With r2SCAN, we obtain for Gd<sub>2</sub>PtGe (space group #38) a largest atomic moment of 7.08 μB, a magnetisation of 0.00 T, a size of the spin polarisation at Fermi level of 10 % and a lead of parallel spins over the best other order of -7 meV per magnetic atom.

With PBEsol, we obtain for YFe<sub>2</sub>Ge<sub>2</sub> (space group #139) a largest atomic moment of 1.17 μB, a magnetisation of 0.00 T, a size of the spin polarisation at Fermi level of 0.0 % and a lead of parallel spins over the best other order of -16 meV per magnetic atom.